Computed values

r2SCAN run on dolomite calcium magnesium dicarbonate (R3̄) finished: one-dimensional root-mean-square displacement of carbon at 0 K = 5.1 pm, one-dimensional root-mean-square displacement of carbon at room temperature = 7.9 pm, one-dimensional root-mean-square displacement of oxygen at 0 K = 6.0 pm, one-dimensional root-mean-square displacement of oxygen at room temperature = 9.7 pm, one-dimensional root-mean-square displacement of magnesium at 0 K = 5.1 pm, one-dimensional root-mean-square displacement of magnesium at room temperature = 8.1 pm